HSE06 gives Be<sub>In</sub>-Mg<sub>In</sub> in zincblende InP (F-43m) a M<sub>tot</sub> (q = 0) of 0 Bohr magnetons and a M<sub>tot</sub> (q = -2) of 0 Bohr magnetons.
HSE06 predicts that Sr<sub>La</sub>-H<sub>i</sub> in A-La<sub>2</sub>O<sub>3</sub> has a M<sub>tot</sub> (q = 0) of 0 Bohr magnetons and a M<sub>tot</sub> (q = -2) of 0 Bohr magnetons.
HSE06 gives Mg<sub>Al</sub>-V<sub>La</sub> in rhombohedral AlLaO<sub>3</sub> (R-3c) (remark: the host may rearrange around Mg_Al–v_La(+1); a lower state of Mg_Al–v_La(+1) may be missing) a M<sub>tot</sub> (q = +1) of 1 Bohr magnetons.
HSE06 predicts that Mg<sub>Zr</sub>-Sc<sub>Zr</sub> in m-ZrO<sub>2</sub> has a M<sub>tot</sub> (q = -1) of 0 Bohr magnetons and a M<sub>tot</sub> (q = -3) of 0 Bohr magnetons.
HSE06 gives Ca<sub>Hf</sub>-W<sub>Hf</sub> in monoclinic HfO<sub>2</sub> a M<sub>tot</sub> (q = 0) of 0 Bohr magnetons, a M<sub>tot</sub> (q = -1) of 1 Bohr magnetons, a M<sub>tot</sub> (q = -2) of 2 Bohr magnetons and a M<sub>tot</sub> (q = -3) of 3 Bohr magnetons.
HSE06 predicts that Be<sub>Si</sub>-F<sub>C</sub> in 4H-SiC has a M<sub>tot</sub> (q = +1) of 0 Bohr magnetons and a M<sub>tot</sub> (q = -1) of 0 Bohr magnetons.
HSE06 predicts that Mg<sub>In</sub>-F<sub>i</sub> in cubic In<sub>2</sub>O<sub>3</sub> (remark: Mg_In–F_i(0) can rearrange into a lower defect; Mg_In–F_i can rearrange into a lower defect) has a M<sub>tot</sub> (q = 0) of 2 Bohr magnetons.
HSE06 predicts that La<sub>Hf</sub>-Ta<sub>Hf</sub> in ordered Hf<sub>0.5</sub>Zr<sub>0.5</sub>O<sub>2</sub> (Pc) (ordered alloy structure) (remark: some electrons of La_Hf–Ta_Hf(-4) may be the host's own) has a M<sub>tot</sub> (q = -4) of 0 Bohr magnetons.
HSE06 gives Al on Ga's site next to Sc on Ga's site in wurtzite GaN (P63mc) a M<sub>tot</sub> (q = 0) of 0 Bohr magnetons.
HSE06 gives N on O's site next to Ti on Ga's site in beta-Ga2O3 (C2/m) a M<sub>tot</sub> (q = +2) of 0 Bohr magnetons, a M<sub>tot</sub> (q = +1) of 1 Bohr magnetons and a M<sub>tot</sub> (q = 0) of 0 Bohr magnetons.
HSE06 predicts that F<sub>O</sub>-V<sub>Al</sub> in α-Al<sub>2</sub>O<sub>3</sub> (R-3c) (remark: F_O–v_Al(+3) can rearrange into a lower defect; the host may rearrange around F_O–v_Al(+3); another spin is within 0.1 eV) has a M<sub>tot</sub> (q = +3) of 1 Bohr magnetons.
HSE06 predicts that Be<sub>Al</sub>-V<sub>Al</sub> in wurtzite AlN (P6<sub>3</sub>mc) (remark: Be_Al–v_Al(+1) can rearrange into a lower defect; the host may rearrange around Be_Al–v_Al(+1); Be_Al–v_Al can rearrange into a lower defect) has a M<sub>tot</sub> (q = +1) of 1 Bohr magnetons.
HSE06 gives S<sub>O</sub>-H<sub>i</sub> in alpha-quartz SiO<sub>2</sub> (remark: the host may rearrange around S_O–H_i(+2)) a M<sub>tot</sub> (q = +2) of 1 Bohr magnetons.
HSE06 gives C<sub>As</sub>-V<sub>Ga</sub> in ZB GaAs (remark: C_As–v_Ga(0) can rearrange into a lower defect; the host may rearrange around C_As–v_Ga(0); C_As–v_Ga can rearrange into a lower defect) a M<sub>tot</sub> (q = 0) of 0 Bohr magnetons.
HSE06 gives Si on N's site next to Si on N's site in beta-Si3N4 (P63/m) (remark: Si_N–Si_N(-4) may not be converged; some electrons of Si_N–Si_N(-4) may be the host's own) a M<sub>tot</sub> (q = -4) of 0 Bohr magnetons.
HSE06 gives V<sub>O</sub>-H<sub>i</sub> in hafnon (HfSiO<sub>4</sub>) a M<sub>tot</sub> (q = +3) of 0 Bohr magnetons, a M<sub>tot</sub> (q = -1) of 0 Bohr magnetons, a M<sub>tot</sub> (q = -2) of 1 Bohr magnetons and a M<sub>tot</sub> (q = -3) of 0 Bohr magnetons.